DFT results

Within HSE06 hybrid DFT, YAlCO (P63mc) is found to have a magnetic moment per atom of 0.00 μ_B/atom.
HfNiSi (#62) was studied in r2SCAN meta-GGA, where its volume equals 14.4 Å³/atom.
Within r2SCAN meta-GGA, Sc5NbRu6 (#164) is found to have a ρ_calc of 7.92 g/cc, an energy relative to competing phases of 5 meV per atom, a cohesive energy of 5.95 eV/atom and a density of states at the Fermi energy of 0.56 per eV per atom.
Within r²SCAN+rVV10, BiSb3Te3 (#160) is found to have a formation energy per atom of -0.13 eV/atom.